DFT results

formula & symmetry & method & result \\
\hline
Sc3MgIn2 & C2/m & DFT-r2SCAN & average Bader volume per Sc atom 14.5 Å3; average Bader volume per Mg atom 12.2 Å3; average Bader volume per In atom 39.2 Å3 \\
Ca1 Mg1 Te2 & R-3m, rhombohedral & r2SCAN+rVV10 & average Bader volume per Ca atom 14.6 Å3; average Bader volume per Mg atom 6.9 Å3; average Bader volume per Te atom 47.1 Å3 \\
K2ZnI4 & P21 & r2SCAN+rVV10 & average Bader volume per K atom 23.0 Å3; average Bader volume per Zn atom 15.2 Å3; average Bader volume per I atom 54.3 Å3 \\
C16H12ClFO3S & P-1, triclinic & r2SCAN+rVV10 & average Bader volume per C atom 10.1 Å3; average Bader volume per H atom 6.4 Å3; average Bader volume per O atom 16.6 Å3; average Bader volume per S atom 6.8 Å3; average Bader volume per Cl atom 29.8 Å3; average Bader volume per F atom 16.3 Å3 \\
Ca2 La1 Ni2 & C2/c, monoclinic & DFT-r2SCAN & average Bader volume per Ca atom 18.6 Å3; average Bader volume per La atom 30.6 Å3; average Bader volume per Ni atom 28.0 Å3 \\
C16H8F6O2 & P2_1/c, monoclinic & r2SCAN+rVV10 & average Bader volume per C atom 9.5 Å3; average Bader volume per H atom 5.1 Å3; average Bader volume per O atom 15.2 Å3; average Bader volume per F atom 15.3 Å3 \\
Ba1 F3 & P2_1/m, monoclinic & DFT-r2SCAN & average Bader volume per Ba atom 22.3 Å3; average Bader volume per F atom 13.1 Å3 \\
K6NiCl8 & Fm-3m & r2SCAN+U+rVV10 & average Bader volume per K atom 21.0 Å3; average Bader volume per Ni atom 10.8 Å3; average Bader volume per Cl atom 34.1 Å3 \\
K6 Mg1 Te4 & P6_3mc, hexagonal & r2SCAN+rVV10 & average Bader volume per K atom 24.1 Å3; average Bader volume per Mg atom 7.5 Å3; average Bader volume per Te atom 64.7 Å3 \\
Cu1 P1 Ru1 & Pmn2_1, orthorhombic & DFT-r2SCAN & average Bader volume per Ru atom 15.0 Å3; average Bader volume per Cu atom 12.8 Å3; average Bader volume per P atom 14.1 Å3 \\
As1 C2 Ga1 Zr4 & P-6m2, hexagonal & DFT-r2SCAN & average Bader volume per Zr atom 13.5 Å3; average Bader volume per Ga atom 25.9 Å3; average Bader volume per C atom 15.3 Å3; average Bader volume per As atom 23.4 Å3 \\
Cl6 Hg1 K1 Y1 & P-31c, trigonal & r2SCAN+rVV10 & average Bader volume per K atom 21.7 Å3; average Bader volume per Y atom 13.9 Å3; average Bader volume per Hg atom 19.7 Å3; average Bader volume per Cl atom 34.7 Å3 \\
Mn2O(PO4) & Pnma & r2SCAN+U & average Bader volume per Mn atom 9.8 Å3; average Bader volume per P atom 2.7 Å3; average Bader volume per O atom 14.5 Å3 \\
Cu1 Ga1 Ta1 Zn1 & Pmmm, orthorhombic & DFT-r2SCAN & average Bader volume per Ta atom 15.2 Å3; average Bader volume per Cu atom 13.7 Å3; average Bader volume per Zn atom 13.5 Å3; average Bader volume per Ga atom 15.1 Å3 \\
In3 Y2 Zn1 & Pmm2, orthorhombic & DFT-r2SCAN & average Bader volume per Y atom 18.1 Å3; average Bader volume per Zn atom 21.9 Å3; average Bader volume per In atom 28.4 Å3 \\
Ba2ScTaS6 & R-3m & DFT-r2SCAN & average Bader volume per Ba atom 27.6 Å3; average Bader volume per Sc atom 9.6 Å3; average Bader volume per Ta atom 11.5 Å3; average Bader volume per S atom 28.2 Å3 \\
Bi1 Mg1 Sc2 & P4/mmm, tetragonal & DFT-r2SCAN & average Bader volume per Sc atom 16.3 Å3; average Bader volume per Mg atom 22.6 Å3; average Bader volume per Bi atom 39.9 Å3 \\
Hf4 Mn1 Sb2 Zr1 & I4/mcm, tetragonal & DFT-r2SCAN & average Bader volume per Hf atom 17.4 Å3; average Bader volume per Zr atom 17.8 Å3; average Bader volume per Mn atom 19.6 Å3; average Bader volume per Sb atom 29.9 Å3 \\
Mn2 S3 & P-31c, trigonal & DFT-r2SCAN & average Bader volume per Mn atom 9.9 Å3; average Bader volume per S atom 24.0 Å3 \\
Cl8 H2 Tc1 Tl1 & C2/m, monoclinic & r2SCAN+rVV10 & average Bader volume per Tl atom 23.9 Å3; average Bader volume per Tc atom 12.2 Å3; average Bader volume per H atom 3.2 Å3; average Bader volume per Cl atom 29.5 Å3 \\
As1 La6 P2 Se3 & C2/m, monoclinic & r2SCAN+rVV10 & average Bader volume per La atom 23.0 Å3; average Bader volume per As atom 34.2 Å3; average Bader volume per P atom 32.4 Å3; average Bader volume per Se atom 33.8 Å3 \\
wulfenite (PbMoO4) & - & DFT-r2SCAN & average Bader volume per Pb atom 20.2 Å3; average Bader volume per Mo atom 10.2 Å3; average Bader volume per O atom 14.8 Å3 \\
In1 Mn1 Pd14 & P4/mmm, tetragonal & DFT-r2SCAN & average Bader volume per Mn atom 10.9 Å3; average Bader volume per Pd atom 15.6 Å3; average Bader volume per In atom 13.9 Å3 \\
Fe1 Ta2 & P-3m1, trigonal & DFT-r2SCAN & average Bader volume per Ta atom 16.2 Å3; average Bader volume per Fe atom 14.5 Å3 \\